Calculated properties

non-crystalline K2O/Al2O3-doped SiO2 (18.6 mol% K2O and 5.6 mol% Al2O3) by DFT-r2SCAN (remark: a learned potential made the glass) -> DC dielectric constant 5.51
non-crystalline Se46Ge28Te20As6 by DFT-r2SCAN (remark: a learned potential made the glass) -> DC dielectric constant 13.0
amorphous La71Ba20Hf9 oxide by DFT-r2SCAN (remark: a learned potential made the glass) -> DC dielectric constant 25.0
non-crystalline La2O3-PbO-HfO2 (33.3 mol% La2O3 and 17.3 mol% HfO2, balance PbO) by DFT-r2SCAN (remark: a learned potential made the glass) -> DC dielectric constant 22.8
non-crystalline ZrO2-TiO2-HfO2 (34 mol% TiO2 and 25 mol% HfO2, balance ZrO2) by DFT-r2SCAN (remark: a learned potential made the glass) -> DC dielectric constant 23.6
non-crystalline As48Ge20Te17S15 by DFT-r2SCAN (remark: a learned potential made the glass) -> DC dielectric constant 18.1
non-crystalline B0.5Al0.36Ca0.14O0.57N0.57 by DFT-r2SCAN (remark: a learned potential made the glass) -> DC dielectric constant 7.80
non-crystalline B2O3-doped SiO2 (19 mol% B2O3) by DFT-r2SCAN (remark: a learned potential made the glass) -> DC dielectric constant 3.59
non-crystalline Si0.65Al0.35O0.73N0.73 by DFT-r2SCAN (remark: a learned potential made the glass) -> DC dielectric constant 8.26
non-crystalline Hf0.9Lu0.1O1.02N0.62 by DFT-r2SCAN (remark: a learned potential made the glass) -> DC dielectric constant 21.4
amorphous Ga32Si28W20Zn20 oxide by DFT-r2SCAN (remark: a learned potential made the glass) -> DC dielectric constant 8.49
non-crystalline Te41Ge33S26 by DFT-r2SCAN (remark: a learned potential made the glass) -> DC dielectric constant 14.6
amorphous Sb8As6Se44Te42 by DFT-r2SCAN (remark: a learned potential made the glass) -> DC dielectric constant 23.6
amorphous Zr49Ti46Al5 oxide by DFT-r2SCAN (remark: a learned potential made the glass) -> DC dielectric constant 26.4
non-crystalline HfO2-SiO2-Ta2O5 (28.4 mol% SiO2 and 5.3 mol% Ta2O5, balance HfO2) by DFT-r2SCAN (remark: a learned potential made the glass) -> DC dielectric constant 13.0
amorphous Al59B34Zr7 oxide by DFT-r2SCAN (remark: a learned potential made the glass) -> DC dielectric constant 7.79
amorphous Si50Ba35Ti15 oxide by DFT-r2SCAN (remark: a learned potential made the glass) -> DC dielectric constant 10.7
non-crystalline Si0.76B0.24O0.33N1.04 by DFT-r2SCAN (remark: a learned potential made the glass) -> DC dielectric constant 7.44
non-crystalline ZnO-SiO2-WO3 (29 mol% SiO2 and 20 mol% WO3, balance ZnO) by DFT-r2SCAN (remark: a learned potential made the glass) -> DC dielectric constant 9.23
non-crystalline Al2O3/CaO-doped SiO2 (11.1 mol% Al2O3 and 11.1 mol% CaO) by DFT-r2SCAN (remark: a learned potential made the glass) -> DC dielectric constant 5.19
non-crystalline Ga2O3-SnO2-ZnO (31.9 mol% ZnO and 22.7 mol% Ga2O3, balance SnO2) by DFT-r2SCAN (remark: a learned potential made the glass) -> DC dielectric constant 13.8
non-crystalline Al2O3-Y2O3-SiO2-B2O3 (29.8 mol% Al2O3, 20.2 mol% Y2O3 and 11.3 mol% B2O3, balance SiO2) by DFT-r2SCAN (remark: a learned potential made the glass) -> DC dielectric constant 9.10
non-crystalline As50Te39Se11 by DFT-r2SCAN (remark: a learned potential made the glass) -> DC dielectric constant 17.3
non-crystalline Si0.74B0.15La0.11O0.58N0.86 by DFT-r2SCAN (remark: a learned potential made the glass) -> DC dielectric constant 8.68